DFT results

[DFT-LDA] LaH6P3O12 (space group P3), point defect As_P, 1 out of 9 (remark: doubtful: it includes the strain energy of another functional's geometry): substitution energy = 4.45 eV
[r2SCAN+SOC] Cu2HgSiSe2Te2 (space group Fmm2), point defect Ga_Hg, 1 out of 4 (remark: doubtful: it includes the strain energy of another functional's geometry): substitution energy = 0.22 eV
[PET-OMAD-S (machine-learned potential)] α-CuInSe2, point defect Y_In, 1 out of 8: substitution energy = -2.31 eV
[SevenNet-l3i5 (machine-learned potential)] Mg2Hg3Zn2Te7 (space group P1), point defect Ga_Zn (site 1 of 2), 1 out of 4: substitution energy = 0.36 eV
[r2SCAN+D3(BJ)-ATM] BaLa2ZnO5 (space group I4/mcm), point defect Ga_Zn, 1 out of 4: substitution energy = 1.18 eV
[r2SCAN meta-GGA] In2Al4N5As (space group P3m1), point defect Zn_In (site 1 of 2), 1 out of 6: substitution energy = -0.96 eV
[HSE06+D3(BJ)] BiSbSe2Te (space group P-1), point defect I_Se (next to 2 Bi and 1 Sb), 1 out of 12: substitution energy = 0.32 eV
[PET-OMat-S (machine-learned potential)] rhombohedral MoB2, point defect Sc_Mo, 1 out of 8: substitution energy = -0.37 eV
[rVV10] tetradymite-type Sb2SeTe2 (space group R-3m), Be substituting for Sb, 1 in 14 (remark: doubtful): substitution energy = 0.73 eV
[r2SCAN+SOC] NbMoRuC (space group P-6m2), point defect Ta_Nb, 1 out of 8 (remark: doubtful: it includes the strain energy of another functional's geometry): substitution energy = -0.15 eV
[HSE06 hybrid DFT] TiW7 (space group P4/mmm), point defect Hf_Ti, 1 out of 4: substitution energy = 0.78 eV
[GGA-PBEsol] Na2YBiTe4 (space group P2/m), point defect Mg_Bi, 1 out of 4: substitution energy = -0.42 eV
[GGA-PBEsol] Ca3Au8Si3 (space group P-1), point defect Pd_Au (site 4 of 4), 1 out of 16: substitution energy = -0.69 eV
[r2SCAN+rVV10+SOC] TiCoSi (space group P31m), Re substituting for Si (next to 6 Co and 3 Ti), 1 in 9: substitution energy = 3.03 eV
[r2SCAN meta-GGA] L10 NiCu (space group P4/mmm), Pd substituting for Ni, 1 in 16: substitution energy = -0.18 eV
[r2SCAN meta-GGA] BaAuGe (space group P213), point defect As_Ge, 1 out of 8: substitution energy = -0.64 eV
[r2SCAN+D3(BJ)] RbK2TeH (space group P4/mmm), point defect Se_Te, 1 out of 8: substitution energy = 0.07 eV
[MACE-MPA-0 (machine-learned potential)] Ni7Si (space group Fm-3m), point defect In_Si, 1 out of 4: substitution energy = 1.63 eV
[MS1] BaAu3Si (space group I4mm), point defect Pt_Au (9-fold site), 1 out of 15 (remark: doubtful: it includes the strain energy of another functional's geometry): substitution energy = -0.05 eV
[GGA-PBEsol] La2Cu2Ga (space group C2/m), Au substituting for Cu, 1 in 14: substitution energy = -0.96 eV
[r2SCAN meta-GGA] Mn4As6S3 (space group R3m), point defect Ge_As (site 2 of 4), 1 out of 12: substitution energy = 0.40 eV
[HSE06 hybrid DFT] Ba5Sr4Ca4 (space group P-1), point defect La_Sr, 1 out of 8: substitution energy = 0.51 eV
[MACE-MPA-0+D3(BJ) (machine-learned potential)] ZnTe (space group P6422), point defect Cr_Zn, 1 out of 12: substitution energy = 1.02 eV
[HSE06 hybrid DFT] ZrPdIn5 (space group P4/mmm), point defect Cu_Pd, 1 out of 4: substitution energy = 1.77 eV
[r2SCAN meta-GGA] TaW2SnS8, point defect Cl_S (next to 3 W) in a sheet, 1 out of 32: substitution energy = 0.17 eV
[r2SCAN+rVV10] La2BiO2 (space group I4/mmm), V substituting for La, 1 in 10: substitution energy = 4.19 eV
[r2SCAN+D3(BJ)+SOC] BaPd5 (space group P6/mmm), point defect Sr_Ba, 1 out of 6 (remark: doubtful: it includes the strain energy of another functional's geometry): substitution energy = -0.10 eV
[HSE06 hybrid DFT] RhPtGe (space group F-43m), point defect Pd_Rh, 1 out of 8: substitution energy = -0.02 eV
[PET-MAD-S 1.6 (machine-learned potential)] Mg4La2AuAg (space group Amm2), Al substituting for Mg (next to 2 Ag, 1 Au, 5 La and 4 Mg), 1 in 16: substitution energy = -0.30 eV
[MACE-MPA-0 (machine-learned potential)] NaAuO2 (space group P21/m), point defect K_Na, 1 out of 8: substitution energy = 0.03 eV
[vdW-DF2] chalcopyrite AgGaSe2 (space group I-42d), Mo substituting for Ga, 1 in 10 (remark: doubtful: it includes the strain energy of another functional's geometry): substitution energy = 1.70 eV
[DFT-LDA] V3B2 (space group P4/mbm), point defect F_B, 1 out of 12 (remark: doubtful: it includes the strain energy of another functional's geometry): substitution energy = 0.79 eV